{"formula": "InAl3P4", "sg": "P-43m", "case": "substitutional Ru impurity at the Al site, an ordered alloy", "xc": "r2SCAN meta-GGA", "remark": "this charge state isn't settled", "nearest-neighbour Ru–P distance, charge state -1 [Å]": 2.33, "Δr(Ru) from the lattice site, q = -1 [Å]": 0.00, "nearest-neighbour Ru–P distance, charge state -2 [Å]": 2.35, "Δr(Ru) from the lattice site, q = -2 [Å]": 0.01}